Computed values

r²SCAN+rVV10 with HSE06 band edges predicts that an AlInN₂(100) [wurtzite (11-20)]/CaF₂(110) junction has a valence offset (film less substrate) of 5.15 eV and a conduction offset (film less substrate) of -1.83 eV.

r2SCAN gives orthorhombic ThY₃N₄ [No. 65] a shear modulus of 113 GPa and a Young's modulus of 277 GPa.

r²SCAN+rVV10 gives CaS(100) deposited on La₂O₂Te(101), fit 2 a work of separation of 0.686 J/m², a shortest distance across of 2.36 Å and an interface dipole of 1.35 eV.

r²SCAN+rVV10 predicts that Fm-3m NdTe(100) on P63/mmc V2AlC(10-10) has a work of separation of 1.19 J/m², a shortest distance across of 2.50 Å and a contact potential of -0.847 eV.